DFT results

scandium bismuth sulfide (Sc5Bi4S) (Immm) / PET-MAD-S 1.6 (machine-learned potential) / lowest optical phonon at the zone centre (negative if imaginary) -55.16 cm⁻¹
Fe-Co-Pt compound FeCoPt6 (I4/mmm) / SevenNet-0 (machine-learned potential) / lowest optical phonon at the zone centre (negative if imaginary) 24.13 cm⁻¹
Au2Pb (Fd-3m), -1% biaxial strain in the (001) plane / LDA / lowest optical phonon at the zone centre (negative if imaginary) -31.97 cm⁻¹
Zr-Pd-Au-In compound ZrPdAuIn (F-43m) / PBEsol / lowest optical phonon at the zone centre (negative if imaginary) 84.59 cm⁻¹
indium silver antimonide (In2AgSb) (P4/mmm) / PBEsol / lowest optical phonon at the zone centre (negative if imaginary) -40.02 cm⁻¹
GeI4Li2 (I4/mmm) / rev-vdW-DF2 / lowest optical phonon at the zone centre (negative if imaginary) -153.0 cm⁻¹
lead lanthanum telluride (PbLa3Te4) (Cmmm) / PET-MAD-S 1.6 (machine-learned potential) / lowest optical phonon at the zone centre (negative if imaginary) -56.90 cm⁻¹
FeCo5Al4 (P4/mmm) / PET-OMat-S (machine-learned potential) / lowest optical phonon at the zone centre (negative if imaginary) 100.5 cm⁻¹